{"formula": "tetragonal BaAg2In2", "sg": "P4/nmm, No. 129", "case": "(100) facet, 4.8 Å thick", "xc": "HSE06", "computed bandgap energy [eV]": 0.00}
{"formula": "trigonal CoAs2O6", "sg": "P-31m, No. 162", "case": "(11-20) facet, 4.8 Å thick", "xc": "HISS", "remark": "not the ground state", "computed bandgap energy [eV]": 4.57}
{"formula": "cubic AgCo4MnSe8", "sg": "F-43m, No. 216", "xc": "HSE06", "computed bandgap energy [eV]": 0.00}
{"formula": "rhombohedral Pb5Se2Te3", "sg": "R-3m, No. 166", "case": "(11-20) facet, 8.9 Å thick", "xc": "HISS", "computed bandgap energy [eV]": 1.61}